DFT results

Within PBE, the D023 HfAl3(100) surface (10.0 Å film) is found to have a mean nearest-neighbour (NN) spacing of 2.832 Å, a separation of the film's two opposite outermost atomic planes of 8.350 Å and a shortest interatomic distance of 2.800 Å.
Within PBEsol, a sheet of Nb2W2S4Te3Se is found to have a mean nearest-neighbour (NN) spacing of 2.501 Å, a thickness t measured between outermost atomic centres of 3.425 Å, a cell parameter a of 6.756 Å, a b lattice parameter of 11.72 Å, an average nearest-neighbor distance around Se (CN = 3) of 2.557 Å and an average nearest-neighbor distance around Te (CN = 3) of 2.758 Å.
Within PBEsol, the CaAg(100) surface (Cmcm, No. 63) (6.1 Å film) is found to have a mean nearest-neighbour (NN) spacing of 2.934 Å, a separation of the film's two opposite outermost atomic planes of 4.017 Å and a shortest interatomic distance of 2.778 Å.
Within PBEsol, the ZrTiSi4(010) surface (Amm2, No. 38) (3.6 Å film) is found to have a mean nearest-neighbour (NN) spacing of 2.436 Å, a separation of the film's two opposite outermost atomic planes of 2.749 Å and a shortest interatomic distance of 2.358 Å.
A sheet of Bi2Sb2SeSTe4 was studied in r²SCAN, where its mean nearest-neighbour (NN) spacing equals 2.972 Å, its thickness t measured between outermost atomic centres equals 7.093 Å, its cell parameter a equals 4.234 Å, its b lattice parameter equals 7.359 Å, its average nearest-neighbor distance around Se (CN = 6) equals 3.041 Å and its average nearest-neighbor distance around S (CN = 6) equals 3.012 Å.
the Hf2ZrC3(10-10) surface (P-3m1, No. 164) (5.7 Å film) was studied in PBE, where its mean nearest-neighbour (NN) spacing equals 2.137 Å, its separation of the film's two opposite outermost atomic planes equals 4.346 Å and its shortest interatomic distance equals 2.130 Å.
the fluorite-type Al2Cu(110) surface (Fm-3m, No. 225) (10.2 Å film) was studied in PBE, where its mean nearest-neighbour (NN) spacing equals 2.502 Å, its separation of the film's two opposite outermost atomic planes equals 8.234 Å and its shortest interatomic distance equals 2.492 Å.
Within PBE, the β-Si3N4(0001) surface (P63/m, No. 176) (5.9 Å film) is found to have a mean nearest-neighbour (NN) spacing of 1.669 Å, a separation of the film's two opposite outermost atomic planes of 4.855 Å and a shortest interatomic distance of 1.616 Å.
Within r2SCAN+D3(BJ), a sheet of Sn3SSe5 (Cm, No. 8) (2 layers) is found to have a mean nearest-neighbour (NN) spacing of 2.664 Å, a thickness t measured between outermost atomic centres of 9.403 Å and an average spacing between neighboring layers of 6.209 Å.
the In2GaAlSb4(010) surface (Cm, No. 8) (4.5 Å film) was studied in PBE, where its mean nearest-neighbour (NN) spacing equals 2.702 Å, its separation of the film's two opposite outermost atomic planes equals 3.052 Å and its shortest interatomic distance equals 2.644 Å.
Within r²SCAN, the WSn2(0001) surface (P6222, No. 180) (10.0 Å film) is found to have a mean nearest-neighbour (NN) spacing of 2.768 Å, a separation of the film's two opposite outermost atomic planes of 7.788 Å and a shortest interatomic distance of 2.682 Å.
the fcc Co(001) surface (19.4 Å film) was studied in PBE, where its mean nearest-neighbour (NN) spacing equals 2.467 Å, its separation of the film's two opposite outermost atomic planes equals 17.50 Å and its shortest interatomic distance equals 2.437 Å.
Within LDA, the GaAl7(11-20) surface (R-3m, No. 166) (5.5 Å film) is found to have a mean nearest-neighbour (NN) spacing of 2.751 Å, a separation of the film's two opposite outermost atomic planes of 4.257 Å and a shortest interatomic distance of 2.748 Å.
The (10-10) surface of CoAgSb2 (P-3m1) (7.0 Å film) was studied in LDA, where its mean nearest-neighbour (NN) spacing equals 2.528 Å, its separation of the film's two opposite outermost atomic planes equals 5.589 Å and its shortest interatomic distance equals 2.483 Å.
Within PBE, the (11-20) surface of LiPt (P-6m2) (8.3 Å film) is found to have a mean nearest-neighbour (NN) spacing of 2.607 Å, a separation of the film's two opposite outermost atomic planes of 7.634 Å and a shortest interatomic distance of 2.523 Å.
Within PBEsol, the fct FePt(101) surface (8.7 Å film) is found to have a mean nearest-neighbour (NN) spacing of 2.605 Å, a separation of the film's two opposite outermost atomic planes of 6.494 Å and a shortest interatomic distance of 2.604 Å.
A sheet of monoclinic InSe (1 layer) was studied in PBE+D3(BJ), where its mean nearest-neighbour (NN) spacing equals 2.665 Å, its thickness t measured between outermost atomic centres equals 3.426 Å, its cell parameter a equals 4.032 Å and its b lattice parameter equals 11.09 Å.
the Ag2O3(010) surface (Fdd2, No. 43) (6.4 Å film) was studied in PBEsol, where its mean nearest-neighbour (NN) spacing equals 1.958 Å, its separation of the film's two opposite outermost atomic planes equals 5.144 Å and its shortest interatomic distance equals 1.944 Å.
Within PBEsol, the (11-20) surface of GaBSb2 (R3m) (4.0 Å film) is found to have a mean nearest-neighbour (NN) spacing of 2.296 Å, a separation of the film's two opposite outermost atomic planes of 2.944 Å and a shortest interatomic distance of 2.177 Å.
The (110) surface of Sc4AlN5 (I4/mmm) (4.4 Å film) was studied in PBEsol, where its mean nearest-neighbour (NN) spacing equals 2.066 Å, its separation of the film's two opposite outermost atomic planes equals 2.199 Å and its shortest interatomic distance equals 1.943 Å.
Within PBEsol, the Ti4CoAlN2(11-20) surface (P-6m2, No. 187) (7.3 Å film) is found to have a mean nearest-neighbour (NN) spacing of 2.129 Å, a separation of the film's two opposite outermost atomic planes of 5.889 Å and a shortest interatomic distance of 1.927 Å.
WO3 (P21/c) was studied in PBEsol (remark: doubtful), where its mean nearest-neighbour (NN) spacing equals 1.794 Å.
The (10-11) surface of alpha-Ga2O3 (R-3c) (8.3 Å film) was studied in PBEsol, where its mean nearest-neighbour (NN) spacing equals 1.849 Å, its separation of the film's two opposite outermost atomic planes equals 8.082 Å and its shortest interatomic distance equals 1.790 Å.
the GaAlSbAs(11-20) surface (R3m, No. 160) (6.3 Å film) was studied in r²SCAN, where its mean nearest-neighbour (NN) spacing equals 2.495 Å, its separation of the film's two opposite outermost atomic planes equals 4.890 Å and its shortest interatomic distance equals 2.423 Å.